Calculated properties

WSSe, 2D sheet, biaxial in-plane strain ε = +3% by MACE-MPA-0 (machine-learned potential) → ΔE vs. the undeformed cell 22.73 meV/atom, mean in-plane stress (σxx + σyy)/2 (negative in compression) 3.772 N/m
h-BN (P63/mmc), -2% uniaxial strain along [11-20] by rev-vdW-DF2 → ΔE vs. the undeformed cell 9.811 meV/atom, longitudinal stress in uniaxial tension (+) or compression (−) -17.57 GPa
ordered In₀.₄Ga₀.₄Al₀.₂N (#20), uniaxially strained by -1% along [010] by CHGNet 0.3.0+D3(BJ) (machine-learned potential) → ΔE vs. the undeformed cell 0.233 meV/atom, longitudinal stress in uniaxial tension (+) or compression (−) -0.485 GPa
Pt2Si3 (P63/mmc), +1.6% biaxial strain in the (0001) plane by MACE-MPA-0 (machine-learned potential) → ΔE vs. the undeformed cell 6.826 meV/atom, average in-plane stress (σxx + σyy)/2 (tensile > 0) 4.180 GPa
BCT-zinc monoxide, +1% biaxial strain parallel to (001), zero out-of-plane strain by PBE → ΔE vs. the undeformed cell 1.658 meV/atom, average in-plane stress (σxx + σyy)/2 (tensile > 0) 2.294 GPa
Cs₃ZnCl₅ (#140), +3% strain along [110], no Poisson relaxation by MACE-MPA-0+D3(BJ) (machine-learned potential) → ΔE vs. the undeformed cell 1.838 meV/atom, longitudinal stress in uniaxial tension (+) or compression (−) 0.544 GPa
GaAlP2 (R3m), +2.4% biaxial strain in the (0001) plane by GFN1-xTB (tight binding) → ΔE vs. the undeformed cell 11.41 meV/atom, average in-plane stress (σxx + σyy)/2 (tensile > 0) 3.335 GPa
Ba2PCl (R-3m), +3% biaxial strain in the (10-10) plane by SevenNet-l3i5 (machine-learned potential) → ΔE vs. the undeformed cell 9.828 meV/atom, average in-plane stress (σxx + σyy)/2 (tensile > 0) 1.331 GPa
Si6GeSn5 (Cm), +4.5% shear strain between [010] and [001] by LDA → ΔE vs. the undeformed cell 4.208 meV/atom, shear stress τ 1.133 GPa
CuAu-ordered InGaP2 (P-4m2), +0.75% uniaxial strain along [110] by PBEsol → ΔE vs. the undeformed cell 0.267 meV/atom, longitudinal stress in uniaxial tension (+) or compression (−) 0.553 GPa
TiRuIrAl (#99), uniaxially strained by -1.5% along [001] by PBEsol → ΔE vs. the undeformed cell 3.829 meV/atom, longitudinal stress in uniaxial tension (+) or compression (−) -5.570 GPa
Ga₅AlN₆ (#156), uniaxially strained by +0.5% along [11-20] by MACE-MPA-0 (machine-learned potential) → ΔE vs. the undeformed cell 0.242 meV/atom, longitudinal stress in uniaxial tension (+) or compression (−) 1.347 GPa